DFT results

With DFT-r2SCAN, we obtain for NaAg2 [Fd-3m] a formation energy of -0.07 eV atom⁻¹.
Calculations on CuInSnTe4 [I-4] with r²SCAN+rVV10 yield a formation energy of -0.26 eV atom⁻¹.
With DFT-r2SCAN, we obtain for Ac2MgZrO6 [P2_1/m] a formation energy of -3.57 eV atom⁻¹.
Calculations on HoSbTe [P4/nmm] with r²SCAN+rVV10 yield a formation energy of -1.27 eV atom⁻¹.
With r²SCAN+rVV10, we obtain for NaLi(BF4)2 [P-4] a formation energy of -3.14 eV atom⁻¹.
Calculations on LiSi(CN2)N [P3m1] with DFT-HSE06 yield a formation energy of -0.51 eV atom⁻¹.
Calculations on Pd2BeSi [Fm-3m] with DFT-r2SCAN yield a formation energy of -0.46 eV atom⁻¹.
Calculations on α-YSF with DFT-r2SCAN yield a formation energy of -3.35 eV atom⁻¹.
With DFT-r2SCAN, we obtain for Li8BaPd [Fm-3m] a formation energy of -0.06 eV atom⁻¹.
With r²SCAN+rVV10, we obtain for CsRbPdP2 [Cmcm] a formation energy of -0.63 eV atom⁻¹.
Calculations on Na4SnSb3 [Amm2] with r²SCAN+rVV10 yield a formation energy of -0.39 eV atom⁻¹.
Calculations on Li2BeH4 [Pna2_1] with DFT-PBEsol yield a formation energy of -0.29 eV atom⁻¹.